DFT results

According to r2SCAN+rVV10, WTe4Cl6 [No. 15] has an E_form of -0.71 eV atom⁻¹.